Computed values

potassium protactinium chloride (KPaCl₆) (space group C2/m, monoclinic) by r²SCAN+rVV10 => Bader volume averaged over K sites 23.4 Å^3, Bader volume averaged over Pa sites 17.5 Å^3, Bader volume averaged over Cl sites 34.3 Å^3
calcium magnesium nickel oxide (CaMg₃₀NiO₃₂) (space group P4/mmm, tetragonal) by r²SCAN+U => Bader volume averaged over Ca sites 9.7 Å^3, Bader volume averaged over Mg sites 4.5 Å^3, Bader volume averaged over Ni sites 8.6 Å^3, Bader volume averaged over O sites 14.1 Å^3
AgAu6Zn3 (space group P21/m) by r2SCAN => Bader volume averaged over Ag sites 15.9 Å^3, Bader volume averaged over Au sites 19.1 Å^3, Bader volume averaged over Zn sites 11.1 Å^3
Mg-Pd-Zn compound Mg₆PdZn (space group I4/mmm, tetragonal) by r2SCAN => Bader volume averaged over Mg sites 13.8 Å^3, Bader volume averaged over Pd sites 41.1 Å^3, Bader volume averaged over Zn sites 30.6 Å^3
ZnMnTa2O8 (space group C2) by r²SCAN+U => Bader volume averaged over Zn sites 9.4 Å^3, Bader volume averaged over Mn sites 6.7 Å^3, Bader volume averaged over Ta sites 9.3 Å^3, Bader volume averaged over O sites 12.0 Å^3
barium scandium zirconium sulfide (Ba₂ScZrS₆) (space group P2₁/c, monoclinic) by r²SCAN+rVV10 => Bader volume averaged over Ba sites 26.8 Å^3, Bader volume averaged over Sc sites 9.7 Å^3, Bader volume averaged over Zr sites 12.0 Å^3, Bader volume averaged over S sites 28.8 Å^3
silver mercury uranium bromide (AgHgUBr₆) (space group P3̄1c, trigonal) by r²SCAN+rVV10 => Bader volume averaged over Ag sites 19.4 Å^3, Bader volume averaged over Hg sites 22.7 Å^3, Bader volume averaged over U sites 21.8 Å^3, Bader volume averaged over Br sites 35.4 Å^3
C14H10ClNO6 (space group P-1) by r²SCAN+rVV10 => Bader volume averaged over C sites 9.0 Å^3, Bader volume averaged over H sites 4.5 Å^3, Bader volume averaged over O sites 16.3 Å^3, Bader volume averaged over N sites 14.5 Å^3, Bader volume averaged over Cl sites 29.4 Å^3